Calculated properties

Within PBEsol ΔSCF on r2SCAN+rVV10 geometries, a C atom (bonded to O, and to 4 W of the surface) of intact adsorbed CO on bare W(110) (coverage 0.88 per nm²) (remark: its lab check passed, but had no case like this) is found to have a BE(C 1s) relative to the Fermi edge with single-line experimental calibration of 284.91 eV.
Within PBEsol ΔSCF on r2SCAN+rVV10 geometries, a C atom (bonded to 2 H, O and C) of intact adsorbed EtOH on amorphous InGaZnO4 with 6.9 OH per nm² (coverage 0.86 per nm²) (remark: its lab check passed, but had no case like this; one small patch, and a learned potential made the glass; the surface is metastable, as it has a lower form) is found to have a BE(C 1s) relative to E_vac of the surface prior to adsorption (single-line experimental calibration) of 291.01 eV.
A C atom (bonded to 3 H and Ga; one of 2 alike) of intact adsorbed GaMe3 on clean (101̄0) surface of AlN (adsorbed at an areal density of 1.08/nm²) was studied in r2SCAN ΔSCF on r2SCAN+rVV10 geometries (remark: its lab check passed, but had no case like this; partly dissociated, with a bond stretched by over 18%; at best metastable, as a reacted form is lower), where its BE(C 1s) relative to E_vac of the surface prior to adsorption (single-line experimental calibration) equals 288.43 eV.
A C atom (in C6H16HfN2; bonded to 3 H and N; one of 2 alike) of the adsorbed product of the step N-H* + N-Hf(NEtMe)3* → (N)2Hf(NEtMe)2* + HNEtMe (earlier: Hf(NEtMe)4 binds at N-H and loses NEtMe as HNEtMe) on β-Si₃N₄(0001) surface with 6.0 NH₂ and 6.0 NH groups per nm² (adsorbed at an areal density of 0.67/nm²) was studied in PBEsol ΔSCF on r2SCAN+rVV10 geometries (remark: its lab check passed, but had no case like this; the product may have lower forms), where its BE(C 1s) relative to E_vac of the surface prior to adsorption (single-line experimental calibration) equals 289.64 eV.